Computed values

* BaZn2Ge2 (I4/mmm): r2SCAN meta-GGA smallest zone-centre mode Grüneisen parameter γi (ω > 50 cm⁻¹) 1.22, Grüneisen constant of the highest-wavenumber vibration at the Brillouin zone centre 1.95, frequency shift per unit pressure of the highest Gamma-point phonon 6.80 cm⁻¹ per GPa, highest zone-centre vibrational wavenumber excluding the longitudinal-optical (LO) shift 208 cm-1, pressure slope dν/dP of the highest-wavenumber Raman band 6.80 cm⁻¹ per GPa, bulk modulus under hydrostatic pressure 60 GPa
* CoSi4 (I4/mmm): r2SCAN meta-GGA smallest zone-centre mode Grüneisen parameter γi (ω > 50 cm⁻¹) 0.75, Grüneisen constant of the highest-wavenumber vibration at the Brillouin zone centre 1.58, frequency shift per unit pressure of the highest Gamma-point phonon 5.04 cm⁻¹ per GPa, highest zone-centre vibrational wavenumber excluding the longitudinal-optical (LO) shift 487 cm-1, pressure slope dν/dP of the highest-wavenumber Raman band 5.04 cm⁻¹ per GPa, bulk modulus under hydrostatic pressure 153 GPa
* Tb3Co2Ge7 (Cmmm): r2SCAN meta-GGA smallest zone-centre mode Grüneisen parameter γi (ω > 50 cm⁻¹) 1.44, Grüneisen constant of the highest-wavenumber vibration at the Brillouin zone centre 1.52, frequency shift per unit pressure of the highest Gamma-point phonon 4.46 cm⁻¹ per GPa, highest zone-centre vibrational wavenumber excluding the longitudinal-optical (LO) shift 307 cm-1, pressure slope dν/dP of the highest-wavenumber Raman band 4.46 cm⁻¹ per GPa, bulk modulus under hydrostatic pressure 105 GPa
* TiGeSb (P4/nmm): r2SCAN+rVV10 smallest zone-centre mode Grüneisen parameter γi (ω > 50 cm⁻¹) 1.48, Grüneisen constant of the highest-wavenumber vibration at the Brillouin zone centre 1.85, pressure slope dν/dP of the highest-wavenumber Raman band 4.44 cm⁻¹ per GPa, frequency shift per unit pressure of the highest Gamma-point phonon 4.44 cm⁻¹ per GPa, highest zone-centre vibrational wavenumber excluding the longitudinal-optical (LO) shift 266 cm-1, bulk modulus under hydrostatic pressure 111 GPa
* NdTm3S6 (P2_1/m): r2SCAN meta-GGA smallest zone-centre mode Grüneisen parameter γi (ω > 50 cm⁻¹) 0.07, Grüneisen constant of the highest-wavenumber vibration at the Brillouin zone centre 1.24, frequency shift per unit pressure of the highest Gamma-point phonon 5.39 cm⁻¹ per GPa, highest zone-centre vibrational wavenumber excluding the longitudinal-optical (LO) shift 350 cm-1, dω/dP of the highest-frequency Raman mode 5.39 cm⁻¹ per GPa, bulk modulus under hydrostatic pressure 80 GPa
* Cs2LiTmCl6 (Fm-3m): r2SCAN meta-GGA smallest zone-centre mode Grüneisen parameter γi (ω > 50 cm⁻¹) 0.84, Grüneisen constant of the highest-wavenumber vibration at the Brillouin zone centre 0.97, frequency shift per unit pressure of the highest Gamma-point phonon 11.74 cm⁻¹ per GPa, highest zone-centre vibrational wavenumber excluding the longitudinal-optical (LO) shift 286 cm-1, dω/dP of the highest-frequency Raman mode 11.74 cm⁻¹ per GPa, bulk modulus under hydrostatic pressure 24 GPa
* CuAl2S4 (Fd-3m): r2SCAN meta-GGA smallest zone-centre mode Grüneisen parameter γi (ω > 50 cm⁻¹) 0.05, Grüneisen constant of the highest-wavenumber vibration at the Brillouin zone centre 1.75, frequency shift per unit pressure of the highest Gamma-point phonon 7.74 cm⁻¹ per GPa, highest zone-centre vibrational wavenumber excluding the longitudinal-optical (LO) shift 414 cm-1, pressure slope dν/dP of the highest-wavenumber Raman band 5.58 cm⁻¹ per GPa, bulk modulus under hydrostatic pressure 94 GPa